DFT results

La2SO6 in C2/c (ε_biax = +1.6% in the (010) plane, all other strains zero) was studied in GGA-PBE (remark: doubtful), where its mean electron mass equals 2.48 m_e.
Sn2BiTaO6 in I4/m was studied in LAK, where its mean electron mass equals 0.39 m_e.
In2GaAl3N6 in Cm (+1.6% [010] uniaxial strain) was studied in GGA-PBEsol, where its mean electron mass equals 0.19 m_e.
Within PBE+D3(BJ), Ge2SiN4 in Cc (at 16 GPa) is found to have a mean electron mass of 0.39 m_e.
Tl4Ga4SSe7 in P3m1 was studied in r2SCAN+D3(BJ), where its mean electron mass equals 0.08 m_e.
Mo4SeTe7 in Pm ((001) in-plane biaxial strain of -2.4%) was studied in rev-vdW-DF2 (remark: doubtful), where its mean electron mass equals 0.44 m_e.
Within DFT-LDA, ScAlN2 in P4/mmm ((110) in-plane biaxial strain of +1.6%) is found to have a mean electron mass of 0.18 m_e.
Within GGA-PBEsol, B3AlP4 in Cm is found to have a mean electron mass of 0.37 m_e.
Within r2SCAN meta-GGA, MoSeTe in P-6m2 ((0001) in-plane biaxial strain of +2.25%) (remark: doubtful: the gap is so narrow that the bands may be inverted) is found to have a mean electron mass of 0.65 m_e.
Within PBE+D3(BJ), Mo2Se3Te in P-3m1 is found to have a mean electron mass of 0.66 m_e.
Within GGA-PBEsol, CdSnGa4O8 in F-43m is found to have a mean electron mass of 0.65 m_e.
beta-NaFeO2-type magnesium silicon nitride was studied in GGA-PBE, where its mean electron mass equals 0.35 m_e.